First-principles data

PBEsol gives BrCl$_{5}$Cs$_{2}$Mn in I4mm (spins up-up-down) a maximum local spin moment of 2.856 μ_B and an energy relative to the ferromagnetically initialized state of -2.876 meV per Mn atom.